{"formula": "a-InGaZnO4 at a low density of 4.75 g/cm³", "case": "O atom (bonded to 1 In, 1 Ga and 1 Zn; 2.64 Å from the defect) at an O vacancy with one H 4.1 Å away (charge +1; as H on metal; the missing O was bonded to 2 Ga and 1 Zn; the metals nearest to the vacant site are Zn at 2.0 Å, Ga at 2.5 Å, Ga at 3.3 Å, In at 3.6 Å and In at 3.7 Å)", "xc": "HSE06 on r2SCAN geometries", "remark": "such values missed their lab check; a learned potential made the glass; includes a lasting rearrangement of the glass", "NQCC C_Q for ¹⁷O [MHz]": 5.58}